When the step Mo(CO)6* + O* → Mo(CO)5* + CO2* on Mo(321) with a preadsorbed O coverage of 10.8 nm⁻² (1.67 nm² surface supercell) is calculated with harmonic transition-state theory on RPBE//rev-vdW-DF2 (remark: an adsorbed state may be short-lived; the barrier may be too high, as the path starts above the reactants' lowest state; may be too fast, as any rise to the separated fragments isn't counted), the log10(k<sub>f</sub>/s⁻¹) at 200 °C, per site at unit coverages is -40.5, the log10(k<sub>f</sub>/s⁻¹) at 300 °C, per site at unit coverages is -31.5 and the log10(k<sub>f</sub>/s⁻¹) at 400 °C, per site at unit coverages is -25.1. We ran harmonic transition-state theory on optB88-vdW//rev-vdW-DF2 on splitting of chemisorbed CHCHCHC into adsorbed CCHCHC and a hydrogen adatom on Al-terminated Ni<sub>2</sub>Al<sub>3</sub>(10-11) (remark: the same calculation in rev-vdW-DF2 missed its lab check on barriers) and found that its log10 k<sub>fwd</sub> (s⁻¹) at 200 °C is -2.8, its log10 k<sub>fwd</sub> (s⁻¹) at 300 °C is 0.1, its log10 k<sub>fwd</sub> (s⁻¹) at 400 °C is 2.1 and its common logarithm of the rate constant of the back reaction in s⁻¹ per site, at 300 °C and unit coverages is 2.2. We ran harmonic transition-state theory on RPBE//rev-vdW-DF2 on the reaction NH<sub>3</sub>* + F* → NH<sub>2</sub>* + HF* on the Al/Ru-terminated RuAl(110) surface and found that its log10(k<sub>f</sub>/s⁻¹) at 200 °C, per site at unit coverages is -0.5, its log10(k<sub>f</sub>/s⁻¹) at 300 °C, per site at unit coverages is 1.6, its log10(k<sub>f</sub>/s⁻¹) at 400 °C, per site at unit coverages is 3.1 and its common logarithm of the rate constant of the back reaction in s⁻¹ per site, at 300 °C and unit coverages is 9.0. We ran harmonic transition-state theory on rev-vdW-DF2 on the step NH<sub>3</sub>* + F* → NH<sub>2</sub>* + HF* on Ir(211) with a preadsorbed F coverage of 12.8 nm⁻² (slab area 1.09 × 10⁻¹⁴ cm² per cell) (remark: this method missed its lab check on clean surfaces' barriers; the layer rearranges into a higher form than its reference, and a lower one may exist) and found that its log10(k<sub>f</sub>/s⁻¹) at 200 °C, per site at unit coverages is 0.6, its log10(k<sub>f</sub>/s⁻¹) at 300 °C, per site at unit coverages is 2.9 and its log10(k<sub>f</sub>/s⁻¹) at 400 °C, per site at unit coverages is 4.6. When the reaction Ni(dmap)2* → Ni(CH3N(CH3)CH2C(CH3)O)(dmap)* + H* on Ni/Si-terminated NiSi(111) precovered with 3.9 I per nm² (1.54 nm² cell, dmap: 1-dimethylamino-2-propoxide) is calculated with harmonic transition-state theory on rev-vdW-DF2 (remark: this method missed its lab check on clean surfaces' barriers; the saddle has no imaginary mode on a rigid slab; may be too fast, as any rise to the separated fragments isn't counted), the log10 k<sub>fwd</sub> (s⁻¹) at 200 °C is -7.8, the log10 k<sub>fwd</sub> (s⁻¹) at 300 °C is -4.1 and the log10 k<sub>fwd</sub> (s⁻¹) at 400 °C is -1.4. When Rh(100): C<sub>2</sub>H<sub>4</sub>* → 2 CH<sub>2</sub>* is calculated with harmonic transition-state theory on optB88-vdW//rev-vdW-DF2 (remark: the same calculation in rev-vdW-DF2 missed its lab check on barriers), the log10 k<sub>fwd</sub> (s⁻¹) at 200 °C is 0.2, the log10 k<sub>fwd</sub> (s⁻¹) at 300 °C is 2.4, the log10 k<sub>fwd</sub> (s⁻¹) at 400 °C is 3.9, the common logarithm of the rate constant of the back reaction in s⁻¹ per site, at 300 °C and unit coverages is 4.5 and the log10 of the reaction probability per gas-surface collision at 300 °C is -1.8. We ran harmonic transition-state theory on r²SCAN+rVV10//rev-vdW-DF2 on splitting of chemisorbed N(CH<sub>3</sub>)<sub>3</sub> into adsorbed CH<sub>3</sub>N(CH<sub>2</sub>)CH<sub>3</sub> and a hydrogen adatom on Al-terminated NiAl(100) (remark: the same calculation in rev-vdW-DF2 missed its lab check on barriers) and found that its log10 k<sub>fwd</sub> (s⁻¹) at 200 °C is 2.5, its log10 k<sub>fwd</sub> (s⁻¹) at 300 °C is 4.3, its log10 k<sub>fwd</sub> (s⁻¹) at 400 °C is 5.5, its common logarithm of the rate constant of the back reaction in s⁻¹ per site, at 300 °C and unit coverages is -3.7 and its log10 of the reaction probability per gas-surface collision at 300 °C is -2.2. We ran harmonic transition-state theory on RPBE//rev-vdW-DF2 on the reaction Zr(CH3O)(MeCp)2* → Zr(MeCp)2* + CH3O* on Al-terminated D023-ZrAl3(110) (remark: the barrier may be far too high, as the path may not begin at the reactant's lowest pose) and found that its log10 k<sub>fwd</sub> (s⁻¹) at 200 °C is -2.1, its log10 k<sub>fwd</sub> (s⁻¹) at 300 °C is 0.7, its log10 k<sub>fwd</sub> (s⁻¹) at 400 °C is 2.6 and its common logarithm of the rate constant of the back reaction in s⁻¹ per site, at 300 °C and unit coverages is 1.7. When the reaction PtF* + H* → Pt* + HF* on Pt(111) is calculated with harmonic transition-state theory on RPBE//rev-vdW-DF2 (remark: the saddle is only one stage's, and another may be higher; DFT didn't follow the whole path), the log10(k<sub>f</sub>/s⁻¹) at 200 °C, per site at unit coverages is 5.8, the log10(k<sub>f</sub>/s⁻¹) at 300 °C, per site at unit coverages is 6.9, the log10(k<sub>f</sub>/s⁻¹) at 400 °C, per site at unit coverages is 7.7 and the common logarithm of the rate constant of the back reaction in s⁻¹ per site, at 300 °C and unit coverages is 8.7. We ran harmonic transition-state theory on optB88-vdW//rev-vdW-DF2 on the reaction (CH3)2NNH2* → N(CH3)2* + NH2* on Ru(0001) precovered with 11.8 F per nm² (1.02 nm² cell) (remark: the same calculation in rev-vdW-DF2 missed its lab check on clean surfaces' barriers; the barrier may be too high, as the path starts above the reactants' lowest state; may be too fast, as any rise to the separated fragments isn't counted) and found that its log10 k<sub>fwd</sub> (s⁻¹) at 200 °C is -5.2, its log10 k<sub>fwd</sub> (s⁻¹) at 300 °C is -2.2 and its log10 k<sub>fwd</sub> (s⁻¹) at 400 °C is 0.0. When the dissociation of adsorbed SiBr<sub>3</sub>I into adsorbed SiBr<sub>2</sub>I and Br on Mo/Si-terminated tetragonal MoSi<sub>2</sub>(110) is calculated with harmonic transition-state theory on r²SCAN+rVV10//rev-vdW-DF2 (remark: the same calculation in rev-vdW-DF2 missed its lab check on barriers; the barrier may be too low, as DFT didn't follow the whole path), the log10 k<sub>fwd</sub> (s⁻¹) at 200 °C is 9.0, the log10 k<sub>fwd</sub> (s⁻¹) at 300 °C is 9.6, the log10 k<sub>fwd</sub> (s⁻¹) at 400 °C is 10.0, the common logarithm of the rate constant of the back reaction in s⁻¹ per site, at 300 °C and unit coverages is 2.9 and the log10 of the reaction probability per gas-surface collision at 300 °C is 0.0. When the surface step Al(CH<sub>3</sub>)<sub>3</sub>I* + Cu* → Al(CH<sub>3</sub>)<sub>2</sub>I* + Cu(CH<sub>3</sub>)* on the Al/Cu-terminated (101) surface of θ-CuAl<sub>2</sub> is calculated with harmonic transition-state theory on rev-vdW-DF2 (remark: this method missed its lab check on barriers; the saddle is only one stage's, and another may be higher; DFT didn't follow the whole path), the log10(k<sub>f</sub>/s⁻¹) at 200 °C, per site at unit coverages is 6.4, the log10(k<sub>f</sub>/s⁻¹) at 300 °C, per site at unit coverages is 7.4 and the log10(k<sub>f</sub>/s⁻¹) at 400 °C, per site at unit coverages is 8.1. When SiH<sub>4</sub>* dissociation to SiH<sub>3</sub>* and H* on the Co/Si-terminated CoSi(100) surface at a preadsorbed CO coverage of 3.4 nm⁻² (slab area 1.17 × 10⁻¹⁴ cm² per cell) is calculated with harmonic transition-state theory on optB88-vdW//rev-vdW-DF2 (remark: the same calculation in rev-vdW-DF2 missed its lab check on clean surfaces' barriers; it may split as it lands), the log10 k<sub>fwd</sub> (s⁻¹) at 200 °C is 11.3, the log10 k<sub>fwd</sub> (s⁻¹) at 300 °C is 11.7 and the log10 k<sub>fwd</sub> (s⁻¹) at 400 °C is 11.9. When the surface step SiH<sub>3</sub>N(CH<sub>3</sub>)<sub>2</sub>* → N(CH<sub>3</sub>)<sub>2</sub>* + SiH<sub>3</sub>* on Si-terminated C54-TiSi<sub>2</sub>(111) with a preadsorbed Br coverage of 8.8 nm⁻² (slab area 1.36 × 10⁻¹⁴ cm² per cell) is calculated with harmonic transition-state theory on optB88-vdW//rev-vdW-DF2 (remark: the same calculation in rev-vdW-DF2 missed its lab check on clean surfaces' barriers; the surface itself rearranges; an adsorbed state may be short-lived; it may split as it lands; the layer has a lower arrangement that the search missed; the layer rearranges into a higher form than its reference, and a lower one may exist; the search may have missed a lower arrangement of the layer; may include a further rebuilding of the surface; the layer is metastable; only an estimate, as no saddle converged; may be too fast, as any rise to the separated fragments isn't counted), the log10 k<sub>fwd</sub> (s⁻¹) at 200 °C is -15.2, the log10 k<sub>fwd</sub> (s⁻¹) at 300 °C is -10.9 and the log10 k<sub>fwd</sub> (s⁻¹) at 400 °C is -7.8. When Co(acac)3* → Co(CH<sub>3</sub>C(O)CHC(CH<sub>2</sub>)O)(acac)2* + H* on Co(0001) (acac: acetylacetonate) is calculated with harmonic transition-state theory on optB88-vdW//rev-vdW-DF2 (remark: the same calculation in rev-vdW-DF2 missed its lab check on barriers; close to its periodic image, so may depend on the cell's size; the barrier may be far too high, as the path may not begin at the reactant's lowest pose; it probably has a faster way to split), the log10 k<sub>fwd</sub> (s⁻¹) at 200 °C is 6.4, the log10 k<sub>fwd</sub> (s⁻¹) at 300 °C is 7.5, the log10 k<sub>fwd</sub> (s⁻¹) at 400 °C is 8.2, the common logarithm of the rate constant of the back reaction in s⁻¹ per site, at 300 °C and unit coverages is 5.1 and the log10 of the reaction probability per gas-surface collision at 300 °C is 0.0.